amorphous Si3N4, surface groups: 4.3 NH2/nm² + 4.3 NH/nm², reaction Ru(tmm)(CO)3 → Ru(tmm)(CO)2* + CO (Ru(tmm)(CO)3 = tricarbonyl(trimethylenemethane)ruthenium) at a full inhibitor layer of pivalic acid (bound by tBuCOOH + NH2* → C5H9O2* + NH3; 3.4 per nm²), less one molecule per cell,, lateral cell area: 1.16 nm²
functional: r²SCAN+rVV10
remark: not checked against measurements; an unconfirmed saddle; its edge-sharing tetrahedra may be unusually reactive; one patch of a glass that a learned potential made; the slab has a lower form
transition-state energy referenced to the reactants at infinite separation: 2.05 eV
Ea from the adsorbed state: 2.78 eV
inhibitor-induced shift in transition-state energy (inhibited minus uninhibited surface, each at its best site): 1.13 eV

bare (110) face of tungsten, reaction [C2H3O2]* + Mo(cht)(CO)3 → [C2H3O2]Mo(cht)(CO)2* + CO (Mo(cht)(CO)3 = tricarbonyl(cycloheptatriene)molybdenum) at a full inhibitor layer of acetic acid (bound by AcOH → C2H3O2* + ½ H2; 7.4 per nm²), less one molecule per cell,, lateral cell area: 1.48 nm²
functional: r²SCAN+rVV10
remark: not checked against measurements; a lower path may exist; from a constrained structure, not a true saddle
transition-state energy referenced to the reactants at infinite separation: 1.82 eV
Ea from the adsorbed state: 2.36 eV

α-cristobalite SiO2(101) with 4.9 OCH3 per nm², reaction SiMe3(NMe2) → SiMe3* + NMe2* (opening one of the surface's Si-O bonds; SiMe3(NMe2) = (dimethylamino)trimethylsilane), 1.63 nm² cell
functional: ωB97M-V//r²SCAN+rVV10
remark: r2SCAN+rVV10 missed its lab check on barriers; a lower path may exist
transition-state energy referenced to the reactants at infinite separation: 2.38 eV

bare Ru(0001), reaction [C7H5O]* + Hf(NMe2)4 → NMe2* + [C7H5O]Hf(NMe2)3* (Hf(NMe2)4 = tetrakis(dimethylamido)hafnium) at a full inhibitor layer of benzaldehyde (bound by benzaldehyde → C7H5O* + ½ H2; 2.5 per nm²), less one molecule per cell,, 1.57 nm² cell
functional: rev-vdW-DF2//r²SCAN+rVV10
remark: not checked against measurements; from a constrained structure, not a true saddle; the true top may be higher
transition-state energy referenced to the reactants at infinite separation: -0.63 eV

a-Al2O3 slab with 7.2 surface OH per nm², reaction Mo(cht)(CO)3 → Mo(cht)(CO)2* + CO (Mo(cht)(CO)3 = tricarbonyl(cycloheptatriene)molybdenum) at a full inhibitor layer of aniline (bound by aniline + OH* → C6H6N* + H2O; 4.5 per nm²), less one molecule per cell,, lateral cell area: 1.11 nm²
functional: optB88-vdW//r²SCAN+rVV10
remark: not checked against measurements; from a constrained structure, not a true saddle; one patch of a glass that a learned potential made; the slab has a lower form
transition-state energy referenced to the reactants at infinite separation: 3.93 eV
Ea from the adsorbed state: 4.78 eV
inhibitor-induced shift in transition-state energy (inhibited minus uninhibited surface, each at its best site): 3.78 eV

a-HfO2 slab with 6.7 surface OH per nm², reaction [C5H7O2]* + HfI4 → I* + [C5H7O2]HfI3* at a full inhibitor layer of acetylacetone (enol) (bound by Hacac + OH* → C5H7O2* + H2O; 3.3 per nm²), less one molecule per cell,, lateral cell area: 1.19 nm²
functional: r²SCAN+rVV10
remark: not checked against measurements; from a constrained structure, not a true saddle; one patch of a glass that a learned potential made; the constraint may raise the top
transition-state energy referenced to the reactants at infinite separation: 0.71 eV
Ea from the adsorbed state: 2.09 eV

bare (111) face of copper, reaction [I]* + HfCp(NMe2)3 → NMe2* + [I]Hf(C5H5)(NMe2)2 (HfCp(NMe2)3 = (cyclopentadienyl)tris(dimethylamido)hafnium) at a full inhibitor layer of iodoethane (bound by EtI → C2H5* + I*; 2.7 per nm²), lateral cell area: 1.48 nm²
functional: optB88-vdW//r²SCAN+rVV10
remark: not checked against measurements; from a constrained structure, not a true saddle
transition-state energy referenced to the reactants at infinite separation: 1.06 eV
Ea from the adsorbed state: 2.01 eV

pristine (100) surface of TiN, reaction [C4H10O3Si]H* + MoO2Cl2 → [C4H10O3Si]MoOCl2(OH)* at a full inhibitor layer of butyltrihydroxysilane (bound by Si(nBu)(OH)3 → SiC4H11O3* + ½ H2; 5.6 per nm²), lateral cell area: 1.78 nm²
functional: rev-vdW-DF2//r²SCAN+rVV10
remark: not checked against measurements; a higher saddle may lie on the way
transition-state energy referenced to the reactants at infinite separation: 2.35 eV
Ea from the adsorbed state: 2.67 eV

bare (110) face of molybdenum, reaction Mo(NMe2)4 → Mo(NMe2)3* + NMe2* (Mo(NMe2)4 = tetrakis(dimethylamido)molybdenum) at a full inhibitor layer of bis(dimethylamino)dimethylsilane (bound by SiMe2(NMe2)2 → SiC6H17N2* + ½ H2; 2.0 per nm²), lateral cell area: 1.54 nm²
functional: r²SCAN+rVV10
remark: not checked against measurements; an unconfirmed saddle; its electronic state is in doubt; the inhibitors move aside, over an unknown barrier
transition-state energy referenced to the reactants at infinite separation: 1.45 eV
Ea from the adsorbed state: 2.00 eV
inhibitor-induced shift in transition-state energy (inhibited minus uninhibited surface, each at its best site): 5.72 eV

amorphous SiO2 with one OH group to six Si (modelled as Si36O75H6), reaction Si-OH + H2 → Si-H + H2O of one molecule with one Si-OH bond, at one 1.62 Å bond picked as typical, with the attacked Si bonded to 4 O, and the leaving O to 1 H and 1 Si at an angle of 116° to the bond
functional: r²SCAN on r²SCAN+rVV10 geometries
remark: barely checked against measurements; the glass is a bond-switching model; probably about 0.2 eV too low, to judge by coupled cluster on molecules
relative TS energy ΔETS (w.r.t. the gas-phase reactant and guest-free glass): 2.36 eV
E_act with respect to the molecule's most favorable state next to the bond: 2.14 eV

hydroxylated monoclinic ZrO2(-111), with 4.5 bridging OH per nm², reaction O-H* + Hf(NMe2)4 → O-Hf(NMe2)3* + HNMe2 (Hf(NMe2)4 = tetrakis(dimethylamido)hafnium) at a full inhibitor layer of butanethiol (bound by BuSH + OH* → C4H9S* + H2O; 3.0 per nm²), 1.33 nm² cell
functional: rev-vdW-DF2//r²SCAN+rVV10
remark: not checked against measurements
transition-state energy referenced to the reactants at infinite separation: 0.66 eV
Ea from the adsorbed state: 1.54 eV
inhibitor-induced shift in transition-state energy (inhibited minus uninhibited surface, each at its best site): 2.54 eV
reaction energy to the adsorbed products, relative to the separated reactants: -0.24 eV
ΔEr for non-interacting reactants going to non-interacting products: -0.35 eV

hydrogenated amorphous Si network (H12Si108) in which 10% of the atoms are H, reaction Si-H + H2 → Si-H + H2 of one molecule with one Si-H bond, at one 1.49 Å bond picked for a low transition state, with the attacked Si bonded to 2 H and 2 Si, and the leaving H to 1 Si
functional: rev-vdW-DF2 on r²SCAN+rVV10 geometries
remark: barely checked against measurements; a learned potential made the glass; other bonds change too; some cells of the glass have a lower form; probably about 0.2 eV too low, to judge by coupled cluster on molecules; the highest of 2 saddles; a higher saddle may lie on the way
relative TS energy ΔETS (w.r.t. the gas-phase reactant and guest-free glass): 1.78 eV